Simulation summary

compound	symmetry	functional	remark	result
N2NiZr	R-3m, No. 166	DFT-r2SCAN	-	volume 13.8 Å³/atom
Co5Cu4Se8(101) surface	P4/mmm, No. 123	DFT-r2SCAN	-	surface energy 0.45 J/m2
N3Nd2Zr3	P4/mmm, No. 123	DFT-r2SCAN	4f moments left out	net moment 0.00 μB/atom
Pt3Se2	P-3m1	r2SCAN+rVV10	-	volume 20.0 Å³/atom
GeS6Ti2Zn	Imma, No. 74	DFT-r2SCAN	-	density 3.61 g/cm³; energy above competing phases 43 meV/atom; cohesive energy 4.36 eV/atom
BaPdSc2O6	I4/mmm	DFT-r2SCAN	-	net moment 0.00 μB/atom
GeHfPd	P6_3mc, No. 186	DFT-r2SCAN	-	net moment 0.00 μB/atom
Cu2MgS5Y2	Cmcm, No. 63	r2SCAN+rVV10	-	volume 18.4 Å³/atom
BiRh2Si3	Pm, No. 6	DFT-r2SCAN	-	energy of formation -0.50 eV/atom
BiNbSb2Te6	C2/m, No. 12	r2SCAN+rVV10	-	volume 32.8 Å³/atom
SiU3	C2/m, No. 12	DFT-r2SCAN	the magnetic order is undecided	net moment 0.00 μB/atom
Mg3MnScN4	P21/m	DFT-r2SCAN	-	volume 12.2 Å³/atom